DFT results

rev-vdW-DF2 run on Mo3S5Se [P3m1] finished: V/N = 18.2 A^3/atom
PET-OMat-S (machine-learned potential) run on RhFeMnGe [F-43m], (111) plane strained biaxially by -0.8% finished: V/N = 12.7 A^3/atom
PBEsol run on Sn3AuSr [I4mm] finished: V/N = 27.1 A^3/atom
r²SCAN+D3(BJ) run on In7GaSe4S4 [P3m1], +1.5% biaxial strain in the (0001) plane finished: V/N = 27.9 A^3/atom